{"formula": "gaseous IrO(OH)", "case": "name: hydroxooxoiridium", "xc": "ωB97M-V//ωB97X-D3(BJ)", "Ir 6s character of the orbital vacated on vertical ionization [%]": 52, "Ir 5d character of the orbital vacated on vertical ionization [%]": 35, "O 2p character of the orbital vacated on vertical ionization [%]": 12, "√⟨r²⟩ of the orbital emptied upon vertical ionization [Å]": 1.4}